At the HSE06 level, a Si dangling bond (backed by two Si and one O) with added H near the interface of La-doped HfO2/SiO2 on Si(001) (0.5 Å deep in Si, interface 1, top SiO2/Si(001) interface) (remark: one site in one model; shallow levels aren't counted; a lower structure may be missing) shows an equilibrium charge state for any Fermi level position in the Si gap of 0.00 e.

According to scalar-relativistic r²SCAN, a neutral He atom interacting with a neutral Ti atom in vacuum (minimum-energy electronic state among those found) has a HOMO energy at 0.25 Å of -2.48 eV, a HOMO energy at 0.3 Å of -2.36 eV, a HOMO energy at 0.35 Å of -2.27 eV, a HOMO energy at 0.4 Å of -2.55 eV, a HOMO energy at 0.45 Å of -4.21 eV and a HOMO energy at 0.5 Å of -4.25 eV.

At the HISS level, O-vacancy defect near the interface of an amorphous Al2O3 film on amorphous InGaZnO4 (0.4 Å into the amorphous Al2O3 from interface 2, total charge 0, reaction: the O vacancy + H2 → 2 H on its cations) (remark: one path at one site in one model; the H2 is bound to the site; not checked against measurements) shows a back-reaction barrier, Eb,rev of 1.06 eV.

At the r²SCAN+rVV10 level, the reaction Zr* + 4 F* + 2 C2H6(g) → ZrF2(C2H5)2(g) + 2 HF(g) at the added Zr atom (originally bonded to 6 F) on β-ZrF4(100) bearing one additional ZrF4 unit (surface unit cell of 1.54 nm²) (remark: this method missed its lab check on which materials etch) shows a total reaction energy per atom removed of 7.01 eV.

According to r2SCAN, an additional tungsten atom in the amorphous Ru50Zr50 matrix (geometry-optimized from the largest cavities, site average) (remark: not checked against measurements; a learned potential made the glass) has a dissolution energy relative to bulk W of 1.37 eV.

At the HSE06 on r²SCAN geometries level, an In atom (with a share of the trapped electrons; neighbours O at 2.07, 2.10 and 2.36 Å; nearest metal In at 2.93 Å; 1.79 Å from the defect) at an O vacancy holding one H (charge -1; as H on metal; the missing O was bonded to 2 In and 1 Zn; nearest metals In at 1.8 Å, In at 1.8 Å, Zn at 2.0 Å, Ga at 3.0 Å and Ga at 3.4 Å) in amorphous InGaZnO4 (cooled at 3 K/ps) (remark: such values missed their lab check, which had only other elements; a learned potential made the glass; metals trap two of the electrons, and in HSE06 such forms are almost never as stable as charge +1) shows a ¹¹⁵In quadrupolar coupling constant C_Q of 408 MHz and a quadrupolar asymmetry parameter ηQ of 0.73.

According to HSE06 ΔSCF on r²SCAN geometries, an O atom (neighbours Ga at 1.90 Å (which has 4 O), Zn at 1.96 Å (3 O), Zn at 2.11 Å (5 O), In at 2.14 Å (5 O); 2.59 Å from the defect) at an O vacancy holding one H (charge +1; as H on metal; the missing O was bonded to 2 In and 2 Zn; nearest metals Zn at 2.0 Å, In at 2.1 Å, In at 2.4 Å, Zn at 2.6 Å and Zn at 3.1 Å) in amorphous In-Ga-Zn oxide (In:Ga:Zn = 3:1:1) (remark: not checked against measurements; a learned potential made the glass; without the cell's charged background, about 0.2 eV higher per unit of positive charge) has an O 1s XPS binding energy shift vs. the mean over O atoms in the defect-free film of 1.10 eV.

According to ωB97M-V/C-PCM//B3LYP-D4, Si nitride Si-N bond cleavage by HF2⁻ (Si(OH)3-N(SiH3)2 cluster, aqueous phase) (associative pathway, 3 additional explicit waters, etchant concentration 1 mol/L) (remark: this method missed its lab check) has a free energy of the product complex with respect to the isolated reactants at 25 °C of -27.5 kJ/mol.